Calculated properties

DFT-PBEsol gives aluminum as a solute on the (111) face of Ir (Fm-3m) (unreconstructed, with the B step (close-packed, with a triangular microfacet), on the vicinal (332) surface with terraces 12.5 Å wide, one Al per 8.1 Å of step) (remark: the same calculation in r2SCAN+rVV10 missed its lab check) a step binding energy (most stable step site vs. most stable terrace site, positive if the step is favored) of 0.50 eV, a ΔE_step per unit step length (Al, terrace → step) of -62 meV/Å, a log₁₀(θ_step/θ_terrace) for the most favorable step and terrace sites in the dilute Boltzmann limit at 25 °C of 8.5, a log₁₀(θ_step/θ_terrace) for the most favorable step and terrace sites in the dilute Boltzmann limit at 200 °C of 5.4 and a log₁₀(θ_step/θ_terrace) for the most favorable step and terrace sites in the dilute Boltzmann limit at 400 °C of 3.8.
r2SCAN+rVV10 on rescaled PBEsol geometries predicts that adsorbed atomic C on the (111) surface of Al (Fm-3m) (unreconstructed, with the B step (close-packed, with a triangular microfacet), on the vicinal (332) surface with terraces 13.1 Å wide, one C per 8.5 Å of step) (remark: this method missed its lab check; sensitive to the k-mesh) has a step binding energy (most stable step site vs. most stable terrace site, positive if the step is favored) of 0.30 eV, a ΔE_step per unit step length (C, terrace → step) of -35 meV/Å, a log₁₀(θ_step/θ_terrace) for the most favorable step and terrace sites in the dilute Boltzmann limit at 25 °C of 5.0, a log₁₀(θ_step/θ_terrace) for the most favorable step and terrace sites in the dilute Boltzmann limit at 200 °C of 3.2 and a log₁₀(θ_step/θ_terrace) for the most favorable step and terrace sites in the dilute Boltzmann limit at 400 °C of 2.2.